| compound | case | method | remark | result |
|---|---|---|---|---|
| free-standing HfO2 slab (parent phase: polar orthorhombic Pca21, orientation: (010), cation layers: 7) | bulk P ∥ c, clean slab | r2SCAN+rVV10 | not checked against measurements | CN_eff (cation layer 1 from the higher-E_vac side) 5.4; CN_eff (cation layer 2 from the higher-E_vac side) 6.8; CN_eff (cation layer 3 from the higher-E_vac side) 6.9; CN_eff (cation layer 4 from the higher-E_vac side) 6.9; CN_eff (cation layer 5 from the higher-E_vac side) 6.9; CN_eff (cation layer 6 from the higher-E_vac side) 6.9 |
| m-Hf0.5Zr0.5O2 (100) slab in vacuum (P21/c, 6 cation layers) | layered Hf/Zr ordering, 2 adsorbed HCl per face, 27 Å² surface cell | r2SCAN+rVV10 | not checked against measurements | CN_eff (cation layer 1 from the surface, two-face average) 6.7; CN_eff (cation layer 2 from the surface, two-face average) 6.8; CN_eff (cation layer 3 from the surface, two-face average) 6.8 |
| a free-standing (110) film of 10 cation layers cut from polar orthorhombic (Pca21) ZrO2 | polar axis c, bare | r2SCAN+rVV10 | not checked against measurements | CN_eff (cation layer 1 from the surface, two-face average) 5.2; CN_eff (cation layer 2 from the surface, two-face average) 6.6; CN_eff (cation layer 3 from the surface, two-face average) 6.8; CN_eff (cation layer 4 from the surface, two-face average) 6.8; CN_eff (cation layer 5 from the surface, two-face average) 6.8 |